La₂Cu₂Sn (Cmmm) by DFT (r2SCAN) => rigidity modulus 23 GPa, Young's modulus 61 GPa
LiRhIn₂ (Fm3̄m) by DFT-PBEsol => net magnetic moment μ 0.00 Bohr magnetons per atom
CaGe4O9 (C2) by the study of doping limits (r2SCAN, against HSE06's band edges) => n-type Fermi-level limit below EC 0.66 eV, E_pin(p-type) − E_VBM 2.41 eV
Ba3Pt8Tl (R3m), element: Tl by r2SCAN, harmonic => lowest zone-centre optical mode frequency calculated with r2SCAN (negative if imaginary) 44 cm-1, max. phonon frequency at q = 0 (r2SCAN, without NAC) 174 cm-1, minimum r2SCAN phonon frequency at cell-doubling zone-boundary points (negative if imaginary) 26 cm-1, max. imag. phonon freq. (r2SCAN, listed as negative, 0 if none) 0 cm-1, maximum phonon wavenumber at the r2SCAN level 174 cm-1, first moment of the normalized r2SCAN phonon density of states 97 cm-1
Mn₂Fe(CN)₆ (P3̄1m), H interstitial by DFT (r2SCAN) => Eb of one added H atom -1.30 eV, change in cell volume induced by one extra hydrogen atom -3.1 Å3, M_tot(host cell + one H atom) − M_tot(host cell) 1 Bohr magnetons
TiCrB₄ (P6/mmm) by DFT (r2SCAN) => cell volume per atom 8.2 Å³/atom
Tl₃Co(NO₂)₆ (Fm3̄) by r2SCAN+rVV10 => heat of formation -0.55 eV atom⁻¹
Pd₈Ga₂Te (C2/m), (100) surface by DFT (r2SCAN) => surface energy γ 1.16 J/m²